Simulation summary

formula	space group	theory	result
K2RuO3(OH)2	P2_12_12_1, #19	r2SCAN	C44 12.3 GPa; C55 17.3 GPa; C66 11.1 GPa
Zr2V3Pt	P6_3/mmc, #194	r2SCAN	C11 225 GPa; C12 103 GPa; C13 118 GPa; C33 303 GPa; C44 77.5 GPa
MnPt5Zn6	Cmmm	r2SCAN	C11 249 GPa; C12 136 GPa; C13 151 GPa; C22 244 GPa; C23 143 GPa; C33 211 GPa
Tb4Fe3B6	C2/m, #12	r2SCAN	C46 -5.8 GPa
YSc5Ag4	P4/mmm, #123	r2SCAN	C11 105 GPa; C12 54.4 GPa; C13 58.9 GPa; C33 99.7 GPa; C44 42.5 GPa; C66 37.3 GPa
Ag2HgSiSe3S	Cm, #8	r²SCAN+rVV10	C11 61.3 GPa; C12 38.5 GPa; C13 46.5 GPa; C22 61.5 GPa; C23 33.5 GPa; C33 55.2 GPa
CaIrSi2	Cmcm, #63	r2SCAN	C44 55.0 GPa; C55 37.3 GPa; C66 29.7 GPa
BaRh2GaP	I4mm, #107	r2SCAN	C11 167 GPa; C12 72.0 GPa; C13 47.1 GPa; C33 71.1 GPa; C44 42.0 GPa; C66 79.3 GPa
C7H7NO3	P-1, #2	r²SCAN+rVV10	C24 -1.7 GPa; C25 2.3 GPa; C26 -0.6 GPa; C34 -8.4 GPa; C35 16.8 GPa; C36 -7.8 GPa
Ni3InGa2	P6/mmm, #191	r2SCAN	C11 253 GPa; C12 98.4 GPa; C13 73.2 GPa; C33 242 GPa; C44 61.3 GPa
Zr3C2Bi	P6_3/mmc, #194	r2SCAN	C11 269 GPa; C12 102 GPa; C13 86.8 GPa; C33 241 GPa; C44 83.0 GPa
ScNiSn	Pnma, #62	r2SCAN	C44 40.0 GPa; C55 51.4 GPa; C66 45.6 GPa